DFT results

compound; space group; case; theory; remark; result
Fe5 Rh3; Im-3m; -; hybrid DFT (HSE06); -; magnetic moment 2.4 μB/atom
Cu1 O2 Sr1; Cmcm; Sc_{Sr} center, 1 in every 8 substituted; DFT (r2SCAN); -; substitution energy -0.8 eV
S3 Se2 Te1 Zn6; P3m1; Te_{Zn}^{0} center (site 4 of 6), pure-element reservoirs, 36-atom supercell; r²SCAN+D3(BJ); -; formation energy 3.9 eV
TaRh2; Cmcm; (001) surface, 9.7 Å film; DFT (PBEsol); -; work function 4.7 eV
Hf1 Se8 Zr3; R-3m; atomically thin sheet, 1-layer; GAM; -; electron effective mass 0.36 m_e
Br2 I1 K1; R-3m; Te_{Br} center, 1 in every 14 substituted; DFT (r2SCAN); doubtful: the run may have ended in a false, metastable or unconverged electronic or spin state; calculated gap between filled and empty levels 0.000 eV
La2CuAuIn6; Amm2; -; PET-OMAD-S (machine-learned potential); -; "highest zone-centre vibration of the computed cell 218.4 cm⁻¹; energy of mixing from LaCuIn3 and LaAuIn3 in the I4mm structure 1.473 meV/atom"
Sc2PtPd; Fm-3m; (110) surface, 13.8 Å film; MS-PBEl; -; work function 3.5 eV
Al1 Co3 Sc2; -; (10-10) slab, roughly 9 angstroms thick, using the ordered phase's crystallographic axes; hybrid DFT (HSE06); -; "density of states within about 0.2 eV of the Fermi level 0.405 states/eV per atom; spin polarisation near the Fermi level 15.38 %; largest spin moment on one atom 1.885 μB"
Ag3 Pd12 V1; P4/mmm; neutral vanadium-on-silver antisite defect (site 1 of 2), supercell size: 32 atoms; r²SCAN+D3(BJ)-ATM; doubtful: the cells may be in different spin or electronic states, so their differences needn't come from the stated change; "density of states within about 0.4 eV of the Fermi level 0.980 states/eV per atom; net spin moment of the cell 4.131 μB"
Ag3 F7 Pt1; Cm; -; TM; -; "calculated widest gap near the Fermi level 1.067 eV; calculated gap between filled and empty levels 1.067 eV"
Ge2 Si2 Sn3; P1; As_{Si} center (next to 3 Ge and 1 Si), 1 in every 8 substituted; DFT-LDA; doubtful; substitution energy 0.3 eV
Co1 Ni1; -; (001) slab, film thickness ca. 8 Å, Miller–Bravais indices {10-11} in the hexagonal parent, Ir substitution at the outermost Co positions; HLE17; -; magnetic moment 0.9 μB/atom
N6 Sc1 Y2 Zr3; C2/m; (010) facet, 14.7-Å-thick slab; BEEF-vdW; -; work function 3.0 eV
F6 In1 Li1 Rb2; Fm-3m; -; DFT (r2SCAN); -; lattice constant a 8.382 Å
Cu2 Nb1 Zr3; P4/mmm; -; DFT (r2SCAN); -; density of states within about 0.2 eV of the Fermi level 1.178 states/eV per atom